Calculations on RhNiCuIn$_{2}$ (P3m1) (P = 3 GPa) with DFT (PBEsol) yield a volume of 16.0 Å³ per atom.
With PET-OMat-S (machine-learned potential), we obtain for HfZr$_{4}$N$_{5}$ (I4/mmm) ((110) plane strained biaxially by +2.25%) an energy relative to the unstrained cell of 19.17 meV/atom and a mean in-plane stress, positive in tension of 10.75 GPa.
Calculations on NdIrSb (I4$_{1}$md) (P = 3 GPa) with DFT (PBEsol) (remark: doubtful: the cell may not be fully relaxed) yield a lattice constant a of 4.066 Å and a lattice constant c of 16.55 Å.
Calculations on Mg3Pd4Sn2 (P-3m1) with HSE06 hybrid DFT yield a density of states within about 0.2 eV of the Fermi level of 0.245 states/eV per atom.